Simulation summary

r²SCAN+rVV10//rev-vdW-DF2 gives H₂ on Ni-terminated δ-Ni₂Si(100) (b < a < c setting) with 13.4 Si nm⁻² preadsorbed (periodic surface cell of 1.05 square nanometres) (remark: the same calculation in rev-vdW-DF2 missed its lab check on clean surfaces; it binds differently on the clean surface) an adsorption energy penalty vs. the clean surface (positive = weaker binding) of 0.65 eV.
optB88-vdW//rev-vdW-DF2 gives SiCl4 adsorbed on Co/Si-terminated CoSi(100) precovered with 0.6 iPr-dad per nm² (1.56 nm² cell, iPr-dad: 1,4-diisopropyl-1,4-diazabutadiene) (remark: the same calculation in rev-vdW-DF2 missed its lab check on clean surfaces; the clean surface's cell may differ in width) an adsorption energy penalty vs. the clean surface (positive = weaker binding) of -0.10 eV.
optB88-vdW//rev-vdW-DF2 predicts that SiH₃SiHSiH₃ adsorbed on Ru/Si-terminated CsCl-type RuSi(110) precovered with 12.3 O per nm² (periodic surface cell of 0.97 square nanometres) (remark: the same calculation in rev-vdW-DF2 missed its lab check on clean surfaces; the surface itself rearranges; the layer rearranges into a lower form than its reference; a bond is so stretched that an adsorbate may be little more than its pieces; an adsorbed state may be short-lived; the search may have missed a lower arrangement of the layer; may include a further rebuilding of the surface; the clean surface was searched harder than the layer) has an adsorption energy penalty vs. the clean surface (positive = weaker binding) of 1.89 eV.
r²SCAN+rVV10//rev-vdW-DF2 predicts that Ru(C6H6)(chd) adsorbed on Ru(10-15) precovered with 5.9 NH per nm² (1.69 nm² cell, chd: 1,3-cyclohexadiene) (remark: the same calculation in rev-vdW-DF2 missed its lab check on clean surfaces; the layer rearranges into a higher form than its reference, and a lower one may exist; an adsorbate's ring lies on the surface, and has nearly left its metal; an adsorbed state may be short-lived; the search may have missed a lower arrangement of the layer) has an adsorption energy penalty vs. the clean surface (positive = weaker binding) of 2.25 eV.
rev-vdW-DF2 predicts that adsorbed SiH₂I₂ on the silicon-terminated (110) surface of Mo₃Si already bearing 3.0 CO per square nanometer (periodic surface cell of 1.35 square nanometres) (remark: this method missed its lab check on clean surfaces; it may split as it lands; an adsorbed state may be short-lived) has an adsorption energy penalty vs. the clean surface (positive = weaker binding) of 0.07 eV.
RPBE//rev-vdW-DF2 gives Rh(hfac)(CO)2 adsorbed on Rh(211) precovered with 10.1 H per nm² (1.78 nm² cell, hfac: hexafluoroacetylacetonate) (remark: the same calculation in rev-vdW-DF2 missed its lab check on clean surfaces; it binds differently on the clean surface) an adsorption energy penalty vs. the clean surface (positive = weaker binding) of 1.58 eV.
r²SCAN+rVV10//rev-vdW-DF2 predicts that MoOCl3 adsorbed on Mo(110) precovered with 10.7 Si per nm² (1.12 nm² cell) (remark: the same calculation in rev-vdW-DF2 missed its lab check on clean surfaces; the surface itself rearranges; an adsorbed state may be short-lived; it may split as it lands) has an adsorption energy penalty vs. the clean surface (positive = weaker binding) of 3.01 eV.
RPBE//rev-vdW-DF2 gives IrCl(CO)₃ adsorbed on Ir(111) already carrying 7.8 O adatoms per square nanometre (periodic surface cell of 1.03 square nanometres) (remark: the same calculation in rev-vdW-DF2 missed its lab check on clean surfaces; it may split as it lands) an adsorption energy penalty vs. the clean surface (positive = weaker binding) of 1.50 eV.
r²SCAN+rVV10//rev-vdW-DF2 gives Ti(N(CH3)2)4 adsorbed on Si-terminated C54-TiSi2(111) precovered with 5.5 I per nm² (1.82 nm² cell) (remark: the same calculation in rev-vdW-DF2 missed its lab check on clean surfaces; the clean surface was searched harder than the layer; it binds differently on the clean surface) an adsorption energy penalty vs. the clean surface (positive = weaker binding) of 1.14 eV.
RPBE//rev-vdW-DF2 gives MoO2Br2 adsorbed on Si-terminated tetragonal MoSi2(112) precovered with 6.5 CH3 per nm² (1.24 nm² cell) (remark: the same calculation in rev-vdW-DF2 missed its lab check on clean surfaces; the surface itself rearranges; the layer rearranges into a higher form than its reference, and a lower one may exist; it may split as it lands; an adsorbed state may be short-lived; the layer has a lower arrangement that the search missed; may include a further rebuilding of the surface) an adsorption energy penalty vs. the clean surface (positive = weaker binding) of 2.69 eV.
RPBE//rev-vdW-DF2 predicts that atomic H adsorbed on Al/Ni-terminated NiAl(110) precovered with 11.0 H per nm² (periodic surface cell of 1.64 square nanometres) (remark: the same calculation in rev-vdW-DF2 missed its lab check on clean surfaces; the clean surface's cell may differ in width) has an adsorption energy penalty vs. the clean surface (positive = weaker binding) of 0.28 eV.
optB88-vdW//rev-vdW-DF2 gives SiCl4 adsorbed on Si-terminated CoSi2(111) precovered with 3.4 (Cp) per nm² (1.49 nm² cell) (remark: the same calculation in rev-vdW-DF2 missed its lab check on clean surfaces; the search may have missed a lower arrangement of the layer; the clean surface's cell may differ in width) an adsorption energy penalty vs. the clean surface (positive = weaker binding) of -0.07 eV.